MgYAlPb<sub>2</sub> (space group P3m1) | PET-OMat-S (machine-learned potential) | cell volume per atom: 28 Å3/atom
CsKSb2SSe3 (space group P1) | DFT-LDA (remark: doubtful: it includes the strain energy of another functional's geometry) | E<sub>form</sub>: -0.7 eV atom⁻¹
Y<sub>2</sub>H<sub>2</sub>ClI<sub>3</sub> (space group P3m1) | DD-PBE0 | computed electronic band gap: 4.5 eV
Fe<sub>3</sub>Ag<sub>3</sub>O<sub>4</sub> (space group R-3m), in the unit cell of Ag<sub>3</sub>Au<sub>3</sub>O<sub>4</sub> | DFT (r2SCAN) | average nearest-neighbor distance: 1.981 Å | average distance from the Fe site to its 2 nearest neighbors: 1.917 Å
Ba<sub>6</sub>SrCa<sub>2</sub>Zn<sub>3</sub> (space group Cmm2) | BEEF-vdW | N(E) within ~0.4 eV of E<sub>F</sub>: 1.242 states/eV per atom | enthalpy of mixing ΔH<sub>mix</sub> from the P4mm end members Ba<sub>2</sub>SrZn and Ba<sub>2</sub>CaZn: 1.370 meV atom⁻¹
MgLaAlPb<sub>2</sub> (space group P3m1) | PET-OMat-S (machine-learned potential) | c<sub>44</sub>: 15.18 GPa | Poisson's ratio (Hill): 0.325 | polycrystalline longitudinal sound velocity: 3.137 km s⁻¹ | isotropic aggregate V<sub>S</sub>: 1.597 km s⁻¹ | θ<sub>D</sub>^el: 172.1 K
Hf2ZrRh (space group P4/mmm), +1.6% uniaxial strain along [110] | HSEsol+SOC | cell volume per atom: 19 Å3/atom
LaHfNbO<sub>6</sub> (space group P-31c), +0.5% (0001) biaxial strain | DFT (PBEsol) | E(ε) − E(0): 0.633 meV atom⁻¹ | avg. in-plane stress (+ = tension): 1.429 GPa
V<sub>3</sub>SnO<sub>8</sub> (space group Immm) | DFT (PBEsol) | cell volume per atom: 10 Å3/atom
BaRhZn<sub>2</sub> (space group R3m) | DFT (r2SCAN) | basal-plane ρλ: 17.88 10⁻¹⁶ Ω m² | c-axis resistivity–mean free path product: 39.90 10⁻¹⁶ Ω m²
B3 zinc oxide | hybrid DFT (HSE06) | computed electronic band gap: 2.2 eV [expt.: band gap = 3.27 eV (zinc blende)]
KHClI (space group Pm) | DFT (PBEsol) | cell volume per atom: 36 Å3/atom
MoSeTe (space group R3m), -3% (0001) biaxial strain | rev-vdW-DF2 | lattice parameter a: 3.323 Å | lattice constant c: 20.66 Å | D<sub>calc</sub>: 7.629 g/cm³ | average nearest-neighbor distance: 2.588 Å | shortest Mo–neighbor distance in the first coordination shell: 2.526 Å | longest Mo bond length in the first coordination shell: 2.713 Å
In5Al2P4As3 (space group R3m), +2.4% biaxial strain in the (0001) plane | r2SCAN+D4 | E(ε) − E(0): 12.78 meV atom⁻¹ | avg. in-plane stress (+ = tension): 3.292 GPa
Ti<sub>2</sub>Ni<sub>3</sub>Al (space group P4/mmm) | RPA@PBEsol (remark: doubtful: it includes the strain energy of another functional's geometry) | E<sub>form</sub>: -0.4 eV atom⁻¹
Ba<sub>2</sub>Al<sub>4</sub>Si<sub>3</sub>As (space group P-4m2) | DFT (PBEsol) (remark: without LO-TO splitting) | highest phonon wavenumber at q = 0 (without LO–TO splitting): 336 cm^-1